Simulation summary

## K₂NiF₆ in Fm3̄m
r²SCAN+U results
volume: 14.4 Å³ per atom